Simulation summary

## C14 YOs2 [P63/mmc], (0001) top surface, current along [11-20], single crystal with fully diffuse surfaces
PBEsol + a Boltzmann size-effect model results
remark: not checked against measurements; its bulk resistivity comes from a calculation that missed its lab check; the phonons aren't converged; the lattice has imaginary phonons at 295 K in one or more functionals; the mean free path is too short for Boltzmann transport to be reliable
ρ(295 K) of a square wire, w = h = 5 nm: 109 micro-ohm cm
ρ(295 K) of a square wire, w = h = 10 nm: 97.3 micro-ohm cm
ρ(295 K) of a square wire, w = h = 20 nm: 91.7 micro-ohm cm

## 3-atom Pt cluster on the Rh(111) surface, putative global minimum, unreacted with the surface
DFT-PBEsol results
remark: the same calculation in r2SCAN+rVV10 missed its lab check; the program warned about an electronic state
Eb/n relative to isolated gas-phase atoms (positive = bound): 5.69 eV